Computed values

Ba3Mg2Zn (space group P4/mmm); DFT (PBEsol); electronic DOS in a window of about ±0.2 eV centered on the Fermi energy 0.852 states/eV per atom; shear modulus (VRH average) 12.68 GPa; Young's modulus (Voigt–Reuss–Hill average) 31.25 GPa; elastic stiffness c11 29.56 GPa; elastic stiffness c12 12.76 GPa; elastic stiffness c13 15.76 GPa
BeAg2GeTe4 (space group I-42m); DFT (PBEsol); electronic DOS in a window of about ±0.2 eV centered on the Fermi energy 0.279 states/eV per atom
FeIrRhGe (space group F-43m); PBEsol+SOC; electronic DOS in a window of about ±0.2 eV centered on the Fermi energy 1.288 states/eV per atom; maximum local spin moment 2.880 μ_B; maximum absolute m_orb over all atomic sites 0.081 μ_B
TiZrMoSi6 (space group P2); vdW-DF-cx; electronic DOS in a window of about ±0.2 eV centered on the Fermi energy 0.269 states/eV per atom
HfTaAl (space group Ima2); DFT (r2SCAN); electronic DOS in a window of about ±0.2 eV centered on the Fermi energy 0.414 states/eV per atom; polarization-averaged intraband plasma energy 2.929 eV; ⟨ρλ⟩ (orientational average) 23.55 10⁻¹⁶ Ω m²
SnHgSe2 (space group Pmmn); r2SCAN+rVV10; electronic DOS in a window of about ±0.2 eV centered on the Fermi energy 0.037 states/eV per atom
A15 Ta3Au (space group Pm-3n), +0.5% isotropic strain within the (001) plane; DFT (PBEsol); electronic DOS in a window of about ±0.2 eV centered on the Fermi energy 1.474 states/eV per atom; elastic strain energy 1.202 meV per atom; mean biaxial stress (tension positive) 2.256 GPa
HfTa2VC2 (space group Pm); rev-vdW-DF2; electronic DOS in a window of about ±0.2 eV centered on the Fermi energy 0.667 states/eV per atom